When Cl at the coincidence interface of Ru(0001) with β-Si3N4(0001) (most stable site, one solute atom per 1.58 nm², matched at 25:3 surface cells, rotated by 30°, Si3N4 strained by 2.6% and 2.6%) is calculated with r2SCAN meta-GGA (remark: an idealized interface, with no sites tried inside the Si3N4), the shortest Cl-Ru distance from the solute is 2.31 Å, the shortest Cl-N distance from the solute is 2.72 Å, the shortest Cl-Si distance from the solute is 2.77 Å, the Bader charge of the Cl solute is -0.49 e and the Voronoi volume of the Cl solute is 17.8 Å³.

We ran r2SCAN meta-GGA on Cl substituting for Al at the Σ7 (321)[-111] symmetric tilt grain boundary in CsCl-type RuAl (most stable site, one solute atom per 1.00 nm²) and found that its shortest Cl-Ru distance from the solute is 2.31 Å, its shortest Cl-Al distance from the solute is 2.75 Å, its Bader charge of the Cl solute is -0.61 e and its Voronoi volume of the Cl solute is 14.1 Å³.

When Cl substituting for Ti at the coincidence interface of C54 TiSi2(001) with Ru(0001) (most stable site, one solute atom per 0.79 nm², matched at 1:3 surface cells, rotated by 29.9°, Ru strained by 2% and 1.4%, with a the shortest axis and c the longest) is calculated with r2SCAN meta-GGA (remark: an idealized interface, with no sites tried inside the Ru), the shortest Cl-Ru distance from the solute is 2.27 Å, the shortest Cl-Si distance from the solute is 2.90 Å, the Bader charge of the Cl solute is -0.53 e and the Voronoi volume of the Cl solute is 14.9 Å³.